Calculated properties

1. α-quartz SiO2(0001) with 9.7 F per nm², recoil ejection of O from the surface, kick along the outward normal to the O atom, which has 2 O-Si bonds to the surface and lies 1.87 Å below the highest atom, 1.44 nm² cell at 0 K, one trajectory after a recoil of 12.62 eV: r2SCAN molecular dynamics height of the O atom above its initial position at 69.94 fs 3.55 Å, height of the O atom above its initial position at 90.94 fs 4.00 Å, height of the O atom above its initial position at 114.94 fs 4.50 Å